According to r2SCAN+rVV10, from the optical spectrum, Y15Bi4Mg5AsSe15 [#25] has a free-carrier plasma energy of 3.37 eV.
At the r2SCAN level, TbB3O6 [#1] (remark: 4f moments left out) shows a magnetic moment per atom of 0.00 Bohr magnetons per atom.
According to Boltzmann equation in r2SCAN, GaAl4As5 [#82] (temperature: 300) has a Tr(κ_L)/3 (r2SCAN, T = 300 K) of 46.0 W/(m K), a worst-direction phonon thermal conductivity k_ph at 300 K (Boltzmann transport, r2SCAN) of 44.26 W/(m K), an anisotropy factor κ_lat(max)/κ_lat(min) at T = 300 K from the BTE with the r2SCAN meta-GGA of 1.06, an average phonon linewidth-to-frequency ratio at 300 K from the Boltzmann transport equation with r2SCAN of 0.31 % and a r2SCAN BTE coherent share of κ_lat at 300 K of 0.23 %.
According to r2SCAN+rVV10, a (111)-oriented surface of InTe [#225] has an electron work function of 4.12 eV.